DFT results

The (001) surface of Ta5Sb4 (I4/m) (5.3 Å film) was studied in HISS, where its work function Φ equals 4.7 eV.
A (110)-cut slab of RhCo (about 9 Å thick ({100} on the underlying cubic axes), with Nb for the outermost Co) was studied in MS-B86bl, where its work function Φ equals 4.7 eV.
Within DFT-HSE06, the (10-10) surface of Y6RuSb2 (P-62m) (21.1 Å film) is found to have a work function Φ of 2.9 eV.
Within optPBE-vdW, the (110) surface of Ta3Nb2W5 (P2/m) (9.5 Å film) is found to have a work function Φ of 4.2 eV.
Within DFT-PBEsol, the InSn₃(100) surface (I4/mmm) (4.7 Å film) (remark: doubtful) is found to have a work function Φ of 4.4 eV.
The (100) surface of RuRhNi2 (I-4m2) (3.6 Å film) was studied in DFT-r2SCAN, where its work function Φ equals 5.0 eV.
the RhInBi(110) surface (F-43m) (11.4 Å film) was studied in DFT-HSE06, where its work function Φ equals 4.3 eV.
Within DFT-HSE06, the SrPdZnSn₂(100) surface (P4/nmm) (6.8 Å film) is found to have a work function Φ of 3.9 eV.
the Ti₅Te₄(110) surface (I4/m) (21.4 Å film) was studied in DFT-r2SCAN, where its work function Φ equals 3.8 eV.
Within DFT (LDA), the Zr₃IrNi₂Zn₃(10-10) surface (P-62m) (12.2 Å film) is found to have a work function Φ of 3.5 eV.
A sheet of Hf3Se2 (I4/mmm) (2 layers) was studied in optB88-vdW (remark: doubtful), where its work function Φ equals 4.3 eV.
A (101)-cut slab of ZrCo₂Ni₄ (about 11 Å thick (on the ordered crystal's own axes), with Pd for the outermost Ni) was studied in DFT-PBEsol, where its work function Φ equals 4.9 eV.
the Ti₄MoN₄(001) surface (I4/m) (8.4 Å film) was studied in DFT-r2SCAN, where its work function Φ equals 3.1 eV.
the Pd₈Te(110) surface (I4/mmm) (11.7 Å film) was studied in DFT-r2SCAN, where its work function Φ equals 4.9 eV.
the Zr₂Ni₂In(110) surface (Cmmm) (11.3 Å film) was studied in DFT-PBEsol, where its work function Φ equals 3.7 eV.
Within DFT-r2SCAN, the Ru₃Ir₂Co(10-10) surface (P-3m1) (9.2 Å film) is found to have a work function Φ of 4.8 eV.
Within DFT-HSE06, the BaSrMgIn(110) surface (F-43m) (8.8 Å film) is found to have a work function Φ of 2.9 eV.
the PtAl₃(100) surface (Pnma) (13.7 Å film) was studied in DFT-HSE06, where its work function Φ equals 4.3 eV.
the Nb₂Pd(101) surface (I4/mcm) (9.9 Å film) was studied in DFT-PBEsol, where its work function Φ equals 4.3 eV.
the ReGaSi(110) surface (P4/nmm) (4.5 Å film) was studied in HSEsol, where its work function Φ equals 4.5 eV.
the Y₆Au₅Sn(010) surface (Cmmm) (22.8 Å film) was studied in HISS, where its work function Φ equals 3.5 eV.
Within DFT-PBEsol, the Zr₃W₃N₄(100) surface (C2) (15.7 Å film) is found to have a work function Φ of 3.4 eV.
Within DFT-PBEsol, the (100) surface of RbNa2NiO2 (I4/mmm) (6.9 Å film) is found to have a work function Φ of 2.1 eV.
Within BLYP, the RuRh₂(11-20) surface (P-3m1) (5.3 Å film) is found to have a work function Φ of 4.2 eV.
the VNi₅(100) surface (Cmmm) (5.2 Å film) was studied in DFT-PBEsol, where its work function Φ equals 4.8 eV.
the Nb₃PdS₆(11-20) surface (R-3) (8.7 Å film) was studied in DFT-PBEsol, where its work function Φ equals 5.4 eV.
the CoPd₂(001) surface (C2/m) (17.8 Å film) was studied in HSE03, where its work function Φ equals 4.6 eV.
A (101)-cut slab of Ag₂Cu₃ (about 8 Å thick, with Ir for the outermost Ag) was studied in vdW-DF-cx, where its work function Φ equals 4.8 eV.
Within DFT (LDA), the (0001) surface of Au4In2Sb (R-3m) (13.2 Å film) is found to have a work function Φ of 4.4 eV.
the CrB-type titanium monoboride(100) surface (6.5 Å film) was studied in DFT-r2SCAN, where its work function Φ equals 3.9 eV.
the Ag₃Zn₃Al₂(010) surface (C2/m) (4.6 Å film) was studied in DFT-r2SCAN, where its work function Φ equals 4.4 eV.
Within DFT-HSE06, the Ta₂Mo₂C₃(010) surface (C2/m) (4.6 Å film) is found to have a work function Φ of 4.1 eV.